compound, symmetry, method, result
MnP4O12, P21/c, r2SCAN+U, shortest P–O bond length 1.45 angstrom; shortest Mn–O bond length 1.86 angstrom
Au3AlSn2, Pm, r²SCAN, shortest Au–Al bond length 2.56 angstrom; shortest Au–Sn bond length 2.83 angstrom
GeAsTe₃, P3̄1m, r2SCAN+rVV10, nearest-neighbour Ge–Ge distance 2.37 angstrom; shortest Ge–Te bond length 2.59 angstrom; shortest As–Te bond length 2.94 angstrom
BaSn(IO₃)₆, R3, r²SCAN, shortest I–O bond length 1.79 angstrom; shortest Sn–O bond length 2.03 angstrom; shortest Ba–O bond length 2.80 angstrom